Simulation summary

VFe₆Si₅ [Immm] | r²SCAN | minimum Fe–Si interatomic distance 2.37 Å | minimum V–Fe interatomic distance 2.40 Å
Mg₅In₂Ga [I4/mmm] | r²SCAN | minimum Mg–Ga interatomic distance 3.04 Å | Mg–Mg nearest-neighbor distance 3.04 Å | minimum Mg–In interatomic distance 3.14 Å
NbCo₂Cu [P4/mmm] | r²SCAN | minimum Co–Cu interatomic distance 2.54 Å | minimum Nb–Co interatomic distance 2.54 Å
MoIr₂Ge₃ [Pmc2₁] | r²SCAN | minimum Ir–Ge interatomic distance 2.42 Å | minimum Mo–Ge interatomic distance 2.59 Å
Ta₂VB₂ [P4/mbm] | r²SCAN | B–B nearest-neighbor distance 1.86 Å | minimum Ta–B interatomic distance 2.40 Å | minimum V–B interatomic distance 2.43 Å
MnPd6Cu3 [P21/m] | r²SCAN | minimum Pd–Cu interatomic distance 2.57 Å | minimum Mn–Pd interatomic distance 2.68 Å | Pd–Pd nearest-neighbor distance 2.69 Å
ScIn4I7 [C2/m] | r²SCAN+rVV10 | minimum Sc–I interatomic distance 2.81 Å | minimum In–I interatomic distance 3.13 Å
Pd5Se4 [P21/c] | r²SCAN | minimum Pd–Se interatomic distance 2.43 Å
Ba₄CaPo₅ [R3̄m] | r²SCAN+rVV10 | minimum Ca–Po interatomic distance 3.34 Å | minimum Ba–Po interatomic distance 3.55 Å
NaLiRhF₅ [C2/c] | r²SCAN | minimum Li–F interatomic distance 1.82 Å | minimum Rh–F interatomic distance 1.98 Å | minimum Na–F interatomic distance 2.29 Å
TmYb2(BO3)2 [C2/m] | r²SCAN | minimum B–O interatomic distance 1.40 Å | minimum Tm–O interatomic distance 2.16 Å | minimum Yb–O interatomic distance 2.40 Å
ScAl [Pbcm] | r²SCAN | Al–Al nearest-neighbor distance 2.66 Å | minimum Sc–Al interatomic distance 2.85 Å
CeZnB₅O₁₀ [P2₁/c] | r²SCAN+U | minimum B–O interatomic distance 1.34 Å | minimum Zn–O interatomic distance 2.05 Å | minimum Ce–O interatomic distance 2.34 Å
Ca₃Rh₂Sn₇ [Cmmm] | r²SCAN | minimum Rh–Sn interatomic distance 2.56 Å | minimum Ca–Sn interatomic distance 3.28 Å
EuZrF7 [P21] | r²SCAN | minimum Zr–F interatomic distance 2.01 Å | minimum Eu–F interatomic distance 2.22 Å
Ce₄PSe₃ [Cmmm] | r²SCAN+rVV10 | minimum Ce–P interatomic distance 2.91 Å | minimum Ce–Se interatomic distance 3.00 Å